Simulation summary

ωB97X-D3(BJ) gives gaseous SnH2(NH2)⁺ (singlet, cation of: amidodihydridotin) a zero-point energy of 1.074 eV, a lowest harmonic vibrational frequency of 425 cm⁻¹ and a highest normal-mode frequency (harmonic) of 3692 cm⁻¹.